DFT results

Ta at a substitutional site (Ta_Y) in hexagonal close-packed yttrium (1 in 36) was studied in DFT-HSE06, where its density of states within about 0.4 eV of the Fermi level equals 1.360 states/eV per atom.

Pd2AuSnSb in P3m1 was studied in DFT-HSE06, where its density of states within about 0.4 eV of the Fermi level equals 0.311 states/eV per atom.

Within BLYP, a Cu atom occupying a Fe lattice site (Cu_Fe) (site 2 of 3) in Fe3Pt4Ni in Pmma (1 in 12) (remark: doubtful: the cells may differ in a second way, such as a distortion that only some of them made, so their differences needn't come from the stated change) is found to have a density of states within about 0.4 eV of the Fermi level of 0.864 states/eV per atom.

A neutral Sc vacancy (V_Sc) in Sc2Co3Pt in R-3m (24-atom cell) was studied in DFT-HSE06, where its density of states within about 0.4 eV of the Fermi level equals 0.388 states/eV per atom, its spin polarisation near the Fermi level equals -24.38 %, its net spin moment of the cell equals 17.17 μB and its largest spin moment on one atom equals 2.004 μB.